DFT results

Calculations on gadolinium arsenate (GdAsO4) in No. 141 (+1.12% [110]/[001] shear strain) with HSE06 yield a largest spin moment on one atom of 6.948 μB, an energy relative to the unstrained cell of 0.311 meV/atom and a shear stress of 0.650 GPa.
With r²SCAN, we obtain for Zr2AgZn in P4/mmm a formation energy of -0.14 eV per atom.